Computed values

According to r²SCAN, the Se_O defect in a sheet of Ge2O3 (sublattice concentration 1/18) (remark: doubtful) has an ionization energy of 6.0 eV.
According to mBEEF, a (10-10) surface slab of rubidium silver rhodium chloride (Rb2AgRhCl6) (around 12 Å in thickness, indices relative to the ordered structure's axes) has an ionization energy of 5.4 eV.
At the LDA level, the Sr2CN2F2 (11-20) surface (P-3m1) (6.0 Å slab) shows an ionization energy of 4.1 eV.
According to TM, the (001) surface of NaAlSe2 (C2/m) (11.3 Å film) has an ionization energy of 6.3 eV.
According to rVV10, an isolated sheet of In2Ga4Te5Se (Cm) (1 ML) (remark: doubtful) has an ionization energy of 5.2 eV.
According to GGA-PBEsol, a (10-10)-oriented surface of strontium tin selenide (SrSn2Se3) (P-3m1) (14.8 Å slab) has an ionization energy of 4.7 eV.
At the r²SCAN+D3(BJ) level, the (110) surface of Bi2Ti2O7 (C2/m) (16.7 Å film) shows an ionization energy of 6.4 eV.
According to LDA, a sheet of VNICl3 has an ionization energy of 6.5 eV.
According to WC, the Ga2GeTe (110) surface (I-42d) (12.6 Å slab) has an ionization energy of 4.5 eV.
At the LDA level, an isolated sheet of Y2CI2 (R-3m) (number of layers: 2) shows an ionization energy of 5.3 eV.
According to GGA-PBEsol, a (110)-oriented surface of LiZrRhSn intermetallic (F-43m) (4.5 Å slab) has an ionization energy of 3.2 eV.
According to HSE06+D3, an isolated sheet of HfS2Cl2 (C2/m) (1 ML) has an ionization energy of 6.8 eV.